Calculated properties

formula & symmetry & functional & cell volume per atom [Å^3/atom] \\
\hline
tetragonal Hf3Zr3WN7 & I4mm & PBE & 11.6 \\
monoclinic ordered Ga0.25In0.75N & Pm & PET-OMAD-S (machine-learned potential) & 14.4 \\